{"formula": "Ga at an Ru site in a-Ru72B28", "case": "site-averaged", "xc": "r2SCAN", "remark": "not checked against measurements; a learned potential made the glass; some hops differ from the host atom's; sites were chosen for an easy hop of the host's atom", "binding energy of the solute–V_Ru pair at neighbouring sites (positive = bound) [eV]": 0.24}
{"formula": "bare bixbyite In2O3(111)", "case": "surface In atom (bonded to 4 O, and to Cl of the adsorbate; 0.9 Å below the adsorbate-free surface's top heavy atom) beside reacted TaCl5 (split into Cl4Ta (on In and O) and Cl (on In)), coverage 0.56 per nm²", "xc": "r2SCAN ΔSCF on r2SCAN+rVV10 geometries", "remark": "its lab check passed, but had no case like this; its calibration, in a metal, may not carry over; other products may be lower", "In 3d5/2 binding energy (referenced to the vacuum level of the adsorbate-free surface, calibrated to one measured line) [eV]": 449.82}